optB88-vdW predicts that WPt$_5$ in P4/mmm has a formation energy from the elements of -0.15 eV atom⁻¹.
r²SCAN gives ordered PbS$_{0.5}$Se$_{0.5}$ in P3m1 a formation energy from the elements of -0.55 eV atom⁻¹.
PET-OMAD-S (machine-learned potential) predicts that Nb$_3$TiB$_2$Sn$_2$ in P3m1 has a formation energy from the elements of -0.50 eV atom⁻¹.
MACE-MPA-0 (machine-learned potential) gives Sr$_3$PbSn$_2$O$_9$ in P$\bar{3}$m1 a formation energy from the elements of -2.14 eV atom⁻¹.